As incorporated on the O sublattice in alpha-quartz SiO$_{2}$ (charge -1, atom: As with 2 Si at 2.18 to 2.19 Å, part of the defect) was studied in HSE06 ΔSCF on r2SCAN geometries (remark: such values missed their lab check), where its As 3d XPS chemical shift vs. As on the Si site (q = +1) equals -9.16 eV.
The band of the rock of GeH2 bonded to Ge and Si (mixed with the rock of GeH2 bonded to Ge; motion of the slab's own bonds; one mode per cell) at the reacting site after the step Ge2H6(g) → Ge2H5* + H* (at neighbouring atoms of two dimers in one row (bare Si and bare Si)) on bare silicon (001) surface with a 2×1 reconstruction (2.4 nm² cell) was studied in r2SCAN+rVV10 (remark: the product may have lower forms; less sure, as it couples to atoms that were held), where its harmonic wavenumber equals 431 cm-1.
Within transition-state theory on rev-vdW-DF2//r2SCAN+rVV10, the reaction Hf(NO3)4 → HfN4O12* (with its ring open) at a full inhibitor layer of aniline (bound by aniline → C6H6N* + ½ H2; 5.4 per nm²), less one molecule per cell, on bare (111) face of copper (1.48 nm² cell, gas at 10 Pa) (remark: not checked against measurements; from a constrained structure, not a true saddle; the top may be a constrained point on the way into the layer; with estimated vibrations) is found to have an Arrhenius activation energy at 250 °C, relative to the adsorbed state of 2.10 eV, a log10 of the forward rate constant from the adsorbed state (s⁻¹) at 250 °C of -6.9, a log10(k$_{rev}$/s⁻¹) at 250 °C of -1.7 and a log10 of the gross forward rate per site in s⁻¹ at 250 °C, not corrected for the reverse reaction of -17.2.
TiN (titanium nitride) [Fm$\bar{3}$m] (in shear on (110) along [1-10], other stresses relaxed) was studied in DFT (PBEsol) (remark: past the first instability in r2SCAN), where its true (Cauchy) shear stress when sheared by 14% equals 29.3 GPa, its true (Cauchy) shear stress when sheared by 17.5% equals 31.7 GPa, its true (Cauchy) shear stress when sheared by 21% equals 32.1 GPa and its true (Cauchy) shear stress when sheared by 24.5% equals 31.3 GPa.
Within LAK on r2SCAN geometries, a Zn atom (bonded to 4 O; 3.71 Å from the defect) at an O vacancy (charge 0; the missing O was bonded to 3 In and 1 Zn; nearest metals In at 1.5 Å, In at 2.0 Å, In at 2.4 Å, Zn at 2.5 Å and Zn at 3.1 Å) in amorphous InGaZnO4 (remark: such values missed their lab check; a learned potential made the glass) is found to have a zinc-67 quadrupolar coupling C_Q of 21.6 MHz.
Within transition-state theory on ωB97M-V//PBE0-D3(BJ), the gas-phase reaction Ir(iPr-amd)(cod) + NH3 → Ir(NH2)(cod) + HiPr-amd (cod: 1,5-cyclooctadiene, iPr-amd: N,N'-diisopropylacetamidinato) (remark: not checked against measurements; the saddle lies below the separated products; a species has a lower, rearranged form; the barrier from the reactants' complex may be much higher) is found to have a log10(k′/s⁻¹), with k′ the pseudo-first-order rate constant at 100 Pa co-reactant and 200 °C of -7.2, a log10(k′/s⁻¹), with k′ the pseudo-first-order rate constant at 100 Pa co-reactant and 300 °C of -4.1 and a log10(k′/s⁻¹), with k′ the pseudo-first-order rate constant at 100 Pa co-reactant and 400 °C of -2.0.
The reaction GaCl3 → GaCl2* + Cl* at a full inhibitor layer of butanethiol (bound by BuSH → C4H9S* + ½ H2; 5.9 per nm²) on bare (110) face of molybdenum (1.54 nm² cell, gas at 10 Pa) was studied in transition-state theory on rev-vdW-DF2//r2SCAN+rVV10 (remark: not checked against measurements; from a constrained structure, not a true saddle; other bonds change too; the inhibitors move aside, over an unknown barrier; the top may be a constrained point on the way into the layer; with estimated vibrations), where its log10 of the forward rate constant from the adsorbed state (s⁻¹) at 250 °C equals -4.4.
a free-standing (011) slab of polar orthorhombic (Pca21) HfO$_{2}$ with 6 cation layers (polar axis c, with 3 H2O taken up on each face and 1 × (H⁺ taken off on the positive face and H⁺ added on the negative face) per 37 Å² cell) was studied in r2SCAN+rVV10 (remark: not checked against measurements), where its average cation Bader charge in cation layer 1 (counted from the positive polar surface) equals 2.66 e, its average cation Bader charge in cation layer 2 (counted from the positive polar surface) equals 2.67 e, its average cation Bader charge in cation layer 3 (counted from the positive polar surface) equals 2.66 e, its average cation Bader charge in cation layer 4 (counted from the positive polar surface) equals 2.66 e, its average cation Bader charge in cation layer 5 (counted from the positive polar surface) equals 2.67 e and its average cation Bader charge in cation layer 6 (counted from the positive polar surface) equals 2.65 e.